Computed values

Q: What does DFT (r2SCAN) give for a Zn atom (bonded to 4 O; 2.32 Å from the defect) at interstitial H (charge +1; as a hydroxyl; nearest metals Zn at 2.3 Å, Zn at 2.4 Å, Zn at 2.4 Å, Zn at 2.6 Å and Zn at 2.7 Å) in amorphous In-Ga-Zn oxide (In:Ga:Zn = 1:1:4) (remark: such values missed their lab check; a learned potential made the glass; includes a lasting rearrangement of the glass)?
A: The quadrupole coupling C_Q of ⁶⁷Zn is -13.8 MHz and the field-gradient asymmetry η is 0.34.

Q: What does HSE06 on r2SCAN geometries give for a Zn atom (neighbours O at 1.95, 1.95 and 2.00 Å; H at 1.58 Å; nearest metal Zn at 2.83 Å; 1.58 Å from the defect) at an O vacancy holding two H (charge 0; as two H on metals; the missing O was bonded to 1 In and 3 Zn; nearest metals Zn at 1.9 Å, Zn at 2.1 Å, Zn at 2.2 Å, In at 2.3 Å and Zn at 3.0 Å) in amorphous In-Zn-O with In:Zn = 1:3 (remark: such values missed their lab check; a learned potential made the glass; the sign means little, as η is near 1)?
A: The quadrupole coupling C_Q of ⁶⁷Zn is 19.1 MHz and the field-gradient asymmetry η is 0.99.

Q: What does LAK on r2SCAN geometries give for a Zn atom (bonded to 4 O; 3.53 Å from the defect) at an O vacancy (charge +2; the missing O was bonded to 1 Ga and 2 Zn; nearest metals Ga at 1.8 Å, Zn at 2.6 Å, Zn at 3.0 Å, Zn at 3.3 Å and Zn at 3.5 Å) in In-Ga-Zn oxide (amorphous, 1:3:6 metal atomic ratio) (remark: such values missed their lab check; a learned potential made the glass; includes a lasting rearrangement of the glass)?
A: The quadrupole coupling C_Q of ⁶⁷Zn is 21.1 MHz.

Q: What does HSE06 on r2SCAN geometries give for a Zn atom (bonded to 5 O; 3.24 Å from the defect) at interstitial H (charge -1; as a hydroxyl; nearest metals Ga at 2.4 Å, Ga at 2.5 Å, Ga at 2.7 Å, In at 2.8 Å and Ga at 2.9 Å) in InGaZnO₄ in the amorphous state (remark: such values missed their lab check; a learned potential made the glass; it may ionize in a larger cell; metals trap two of the electrons, and in HSE06 such forms are almost never as stable as charge +1)?
A: The quadrupole coupling C_Q of ⁶⁷Zn is 10.7 MHz.

Task: estimate the HSE06 on r2SCAN geometries result for a Zn atom (neighbours O at 2.06, 2.07, 2.10 and 2.22 Å; H at 1.72 Å; nearest metal Zn at 3.02 Å; 1.72 Å from the defect) at interstitial H (charge -1; as H on metal; nearest metals Zn at 1.7 Å, In at 2.0 Å, In at 3.0 Å, Zn at 3.1 Å and In at 3.5 Å) in In-Ga-Zn oxide (amorphous, 5:1:3 metal atomic ratio) (remark: such values missed their lab check; a learned potential made the glass; usually not the lowest form at this charge; the sign means little, as η is near 1).
Answer: quadrupole coupling C_Q of ⁶⁷Zn -16.3 MHz and field-gradient asymmetry η 0.99

Q: What does DFT (r2SCAN) give for a Zn atom (bonded to 4 O; 3.90 Å from the defect) at an O vacancy (charge 0; the missing O was bonded to 1 Ga and 3 Zn; nearest metals Ga at 1.4 Å, Zn at 1.7 Å, Zn at 2.0 Å, Zn at 2.2 Å and In at 2.9 Å) in amorphous In-Ga-Zn oxide (In:Ga:Zn = 1:1:2) (remark: such values missed their lab check; a learned potential made the glass; the sign means little, as η is near 1)?
A: The quadrupole coupling C_Q of ⁶⁷Zn is -20.5 MHz and the field-gradient asymmetry η is 0.93.

Task: estimate the DFT (r2SCAN) result for a Zn atom (bonded to 4 O; 3.32 Å from the defect) at an O vacancy (charge +2; the missing O was bonded to 1 In, 1 Ga and 1 Zn; nearest metals Zn at 2.2 Å, In at 2.2 Å, Ga at 2.3 Å, Zn at 3.3 Å and In at 3.4 Å) in amorphous In-Ga-Zn oxide (In:Ga:Zn = 4:2:3) (remark: such values missed their lab check; a learned potential made the glass; the sign means little, as η is near 1).
Answer: quadrupole coupling C_Q of ⁶⁷Zn 20.6 MHz and field-gradient asymmetry η 1

Q: What does LAK on r2SCAN geometries give for a Zn atom (bonded to 4 O; 3.53 Å from the defect) at interstitial H (charge -1; as H on metal; nearest metals In at 1.8 Å, Ga at 1.9 Å, In at 2.8 Å, In at 3.0 Å and In at 3.2 Å) in In-Ga-Zn oxide (amorphous, 3:1:1 metal atomic ratio) (remark: such values missed their lab check; a learned potential made the glass; usually not the lowest form at this charge)?
A: The quadrupole coupling C_Q of ⁶⁷Zn is 37.5 MHz.